| compound | method | maximum atomic magnetic moment μ_max [μ_B] | magnetization [T] | FM stabilisation energy against the most favourable competing order [meV per magnetic atom] |
|---|---|---|---|---|
| olivine lithium cobalt arsenate | r2SCAN+U | 2.61 | 0.00 | -13 |